Simulation summary

Task: estimate the r²SCAN result for YRu2P2 (I4/mmm) (r2SCAN structure).
Answer: Sharvin conductance per unit area through the (001) plane 0.569 ×10¹⁵ S/m², Sharvin conductance per unit area through the (100) plane 0.412 ×10¹⁵ S/m², Sharvin conductance per unit area through the (110) plane 0.393 ×10¹⁵ S/m², Sharvin conductance per unit area through the (101) plane 0.444 ×10¹⁵ S/m² and Sharvin conductance per unit area through the (111) plane 0.421 ×10¹⁵ S/m²

Q: What does r²SCAN give for orthorhombic PtLuGe (Pnma, No. 62) (geometry optimized at the r²SCAN level, axis convention b < a < c)?
A: The Sharvin conductance per unit area through the (001) plane is 0.327 ×10¹⁵ S/m², the Sharvin conductance per unit area through the (100) plane is 0.391 ×10¹⁵ S/m², the Sharvin conductance per unit area through the (010) plane is 0.559 ×10¹⁵ S/m², the Sharvin conductance per unit area through the (110) plane is 0.509 ×10¹⁵ S/m², the Sharvin conductance per unit area through the (101) plane is 0.367 ×10¹⁵ S/m² and the Sharvin conductance per unit area through the (011) plane is 0.515 ×10¹⁵ S/m².

Q: What does r²SCAN + spin-orbit coupling give for ZrPtSi (Pnma) (r2SCAN structure, axes b < a < c) (remark: its Fermi surface is small, so slight doping could change this greatly)?
A: The Sharvin conductance per unit area through the (111) plane is 0.0547 ×10¹⁵ S/m².

Q: What does r²SCAN give for tetragonal Ir5Sc2SiB2 (P4/mbm, No. 127) (r2SCAN-optimized geometry)?
A: The Sharvin conductance per unit area through the (001) plane is 0.569 ×10¹⁵ S/m², the Sharvin conductance per unit area through the (100) plane is 0.172 ×10¹⁵ S/m², the Sharvin conductance per unit area through the (110) plane is 0.172 ×10¹⁵ S/m², the Sharvin conductance per unit area through the (101) plane is 0.539 ×10¹⁵ S/m² and the Sharvin conductance per unit area through the (111) plane is 0.514 ×10¹⁵ S/m².

Task: estimate the r²SCAN + spin-orbit coupling result for hexagonal ReB2 (r2SCAN-optimized geometry).
Answer: Sharvin conductance per unit area through the (0001) plane 0.892 ×10¹⁵ S/m², Sharvin conductance per unit area through the (10-10) plane 0.464 ×10¹⁵ S/m², Sharvin conductance per unit area through the (11-20) plane 0.456 ×10¹⁵ S/m² and Sharvin conductance per unit area through the (10-11) plane 0.573 ×10¹⁵ S/m²

Task: estimate the HSE06 result for hexagonal Ag5Ba (P6/mmm, No. 191) (remark: not checked against measurements).
Answer: Sharvin conductance per unit area through the (0001) plane 0.688 ×10¹⁵ S/m², Sharvin conductance per unit area through the (10-10) plane 0.390 ×10¹⁵ S/m², Sharvin conductance per unit area through the (11-20) plane 0.412 ×10¹⁵ S/m², Sharvin conductance per unit area through the (10-11) plane 0.597 ×10¹⁵ S/m² and orientation-averaged ballistic conductance per unit area 0.516 ×10¹⁵ S/m²

Q: What does r²SCAN + spin-orbit coupling give for hexagonal RuZrSi (P-62m, No. 189) (r2SCAN-optimized geometry)?
A: The Sharvin conductance per unit area through the (0001) plane is 0.808 ×10¹⁵ S/m², the Sharvin conductance per unit area through the (10-10) plane is 0.221 ×10¹⁵ S/m², the Sharvin conductance per unit area through the (11-20) plane is 0.219 ×10¹⁵ S/m² and the Sharvin conductance per unit area through the (10-11) plane is 0.710 ×10¹⁵ S/m².

Task: estimate the HSE06 result for SrIn3 (P63/mmc) (r2SCAN structure).
Answer: Sharvin conductance per unit area through the (0001) plane 0.642 ×10¹⁵ S/m², Sharvin conductance per unit area through the (10-10) plane 0.443 ×10¹⁵ S/m², Sharvin conductance per unit area through the (11-20) plane 0.460 ×10¹⁵ S/m² and Sharvin conductance per unit area through the (10-11) plane 0.606 ×10¹⁵ S/m²

Q: What does TASK give for MgNiGe (Pnma) (remark: not checked against measurements)?
A: The Sharvin conductance per unit area through the (111) plane is 0.592 ×10¹⁵ S/m² and the orientation-averaged ballistic conductance per unit area is 0.530 ×10¹⁵ S/m².

Q: What does HSE06 give for Re3Ge7 (Cmcm) (r2SCAN structure, axes a < b < c)?
A: The Sharvin conductance per unit area through the (111) plane is 0.146 ×10¹⁵ S/m².

Task: estimate the r²SCAN + spin-orbit coupling result for NbPd2 (Immm) (remark: not checked against measurements).
Answer: Sharvin conductance per unit area through the (111) plane 1.01 ×10¹⁵ S/m² and orientation-averaged ballistic conductance per unit area 0.881 ×10¹⁵ S/m²

Task: estimate the r²SCAN + spin-orbit coupling result for γ-Nb4N3 (I4/mmm) (r2SCAN structure).
Answer: Sharvin conductance per unit area through the (001) plane 0.554 ×10¹⁵ S/m², Sharvin conductance per unit area through the (100) plane 0.749 ×10¹⁵ S/m², Sharvin conductance per unit area through the (110) plane 0.710 ×10¹⁵ S/m², Sharvin conductance per unit area through the (101) plane 0.746 ×10¹⁵ S/m² and Sharvin conductance per unit area through the (111) plane 0.722 ×10¹⁵ S/m²

Task: estimate the LAK result for orthorhombic BiBa2Sb2 (Immm, No. 71) (r²SCAN geometry, a < b < c setting) (remark: without dispersion, so weakly bound layers or chains may lie too far apart).
Answer: Sharvin conductance per unit area through the (001) plane 0.0597 ×10¹⁵ S/m², Sharvin conductance per unit area through the (100) plane 0.212 ×10¹⁵ S/m², Sharvin conductance per unit area through the (010) plane 0.442 ×10¹⁵ S/m², Sharvin conductance per unit area through the (110) plane 0.306 ×10¹⁵ S/m², Sharvin conductance per unit area through the (101) plane 0.195 ×10¹⁵ S/m² and Sharvin conductance per unit area through the (011) plane 0.356 ×10¹⁵ S/m²

Task: estimate the r²SCAN result for cubic NiSi2 (Fm-3m, No. 225) (remark: not checked against measurements).
Answer: Sharvin conductance per unit area through the (001) plane 0.509 ×10¹⁵ S/m², Sharvin conductance per unit area through the (110) plane 0.540 ×10¹⁵ S/m², Sharvin conductance per unit area through the (111) plane 0.572 ×10¹⁵ S/m² and orientation-averaged ballistic conductance per unit area 0.544 ×10¹⁵ S/m²

Task: estimate the r²SCAN result for hexagonal SnRhLa (P-62m, No. 189) (r2SCAN-optimized geometry).
Answer: Sharvin conductance per unit area through the (0001) plane 0.414 ×10¹⁵ S/m², Sharvin conductance per unit area through the (10-10) plane 0.347 ×10¹⁵ S/m², Sharvin conductance per unit area through the (11-20) plane 0.350 ×10¹⁵ S/m² and Sharvin conductance per unit area through the (10-11) plane 0.385 ×10¹⁵ S/m²

Task: estimate the r²SCAN result for orthorhombic AuY (Cmcm, No. 63) (r2SCAN-relaxed structure, a < c < b).
Answer: Sharvin conductance per unit area through the (001) plane 0.465 ×10¹⁵ S/m², Sharvin conductance per unit area through the (100) plane 0.470 ×10¹⁵ S/m², Sharvin conductance per unit area through the (010) plane 0.432 ×10¹⁵ S/m², Sharvin conductance per unit area through the (110) plane 0.487 ×10¹⁵ S/m², Sharvin conductance per unit area through the (101) plane 0.511 ×10¹⁵ S/m² and Sharvin conductance per unit area through the (011) plane 0.458 ×10¹⁵ S/m²

Task: estimate the r²SCAN result for orthorhombic NbPS (Immm, No. 71) (r²SCAN geometry, a < b < c setting).
Answer: Sharvin conductance per unit area through the (001) plane 0.193 ×10¹⁵ S/m², Sharvin conductance per unit area through the (100) plane 0.359 ×10¹⁵ S/m², Sharvin conductance per unit area through the (010) plane 0.350 ×10¹⁵ S/m², Sharvin conductance per unit area through the (110) plane 0.380 ×10¹⁵ S/m², Sharvin conductance per unit area through the (101) plane 0.354 ×10¹⁵ S/m² and Sharvin conductance per unit area through the (011) plane 0.347 ×10¹⁵ S/m²

Q: What does PBEsol give for Lu5Sn3 (P63/mcm) (r2SCAN structure)?
A: The Sharvin conductance per unit area through the (0001) plane is 0.220 ×10¹⁵ S/m², the Sharvin conductance per unit area through the (10-10) plane is 0.182 ×10¹⁵ S/m², the Sharvin conductance per unit area through the (11-20) plane is 0.184 ×10¹⁵ S/m² and the Sharvin conductance per unit area through the (10-11) plane is 0.210 ×10¹⁵ S/m².

Q: What does r²SCAN give for tetragonal Ni4Ta5P4 (I4/m, No. 87) (r2SCAN-optimized geometry)?
A: The Sharvin conductance per unit area through the (001) plane is 0.341 ×10¹⁵ S/m², the Sharvin conductance per unit area through the (100) plane is 0.301 ×10¹⁵ S/m², the Sharvin conductance per unit area through the (110) plane is 0.301 ×10¹⁵ S/m², the Sharvin conductance per unit area through the (101) plane is 0.335 ×10¹⁵ S/m² and the Sharvin conductance per unit area through the (111) plane is 0.331 ×10¹⁵ S/m².

Q: What does LAK give for fcc Tl (r2SCAN-optimized geometry) (remark: the lattice has imaginary phonons at 295 K in one or more functionals)?
A: The Sharvin conductance per unit area through the (001) plane is 0.934 ×10¹⁵ S/m², the Sharvin conductance per unit area through the (110) plane is 0.907 ×10¹⁵ S/m² and the Sharvin conductance per unit area through the (111) plane is 0.963 ×10¹⁵ S/m².

Q: What does r²SCAN give for MgAuGa (P-62m) (r2SCAN structure)?
A: The Sharvin conductance per unit area through the (0001) plane is 0.540 ×10¹⁵ S/m², the Sharvin conductance per unit area through the (10-10) plane is 0.475 ×10¹⁵ S/m², the Sharvin conductance per unit area through the (11-20) plane is 0.476 ×10¹⁵ S/m² and the Sharvin conductance per unit area through the (10-11) plane is 0.565 ×10¹⁵ S/m².

Task: estimate the HSE06 result for hexagonal Sn3Pt2 (P63/mmc, No. 194) (r2SCAN-optimized geometry).
Answer: Sharvin conductance per unit area through the (0001) plane 0.378 ×10¹⁵ S/m², Sharvin conductance per unit area through the (10-10) plane 0.577 ×10¹⁵ S/m², Sharvin conductance per unit area through the (11-20) plane 0.590 ×10¹⁵ S/m² and Sharvin conductance per unit area through the (10-11) plane 0.562 ×10¹⁵ S/m²

Task: estimate the r²SCAN result for orthorhombic NiLuGe3 (Cmmm, No. 65) (relaxed using the r2SCAN functional, c the shortest axis and b the longest).
Answer: Sharvin conductance per unit area through the (001) plane 0.430 ×10¹⁵ S/m², Sharvin conductance per unit area through the (100) plane 0.462 ×10¹⁵ S/m², Sharvin conductance per unit area through the (010) plane 0.201 ×10¹⁵ S/m², Sharvin conductance per unit area through the (110) plane 0.455 ×10¹⁵ S/m², Sharvin conductance per unit area through the (101) plane 0.413 ×10¹⁵ S/m² and Sharvin conductance per unit area through the (011) plane 0.425 ×10¹⁵ S/m²

Task: estimate the LAK result for rhombohedral ordered Mg0.75Hg0.25 (R32, No. 155) (r2SCAN-optimized geometry).
Answer: Sharvin conductance per unit area through the (0001) plane 0.412 ×10¹⁵ S/m², Sharvin conductance per unit area through the (10-10) plane 0.438 ×10¹⁵ S/m², Sharvin conductance per unit area through the (11-20) plane 0.434 ×10¹⁵ S/m² and Sharvin conductance per unit area through the (10-11) plane 0.436 ×10¹⁵ S/m²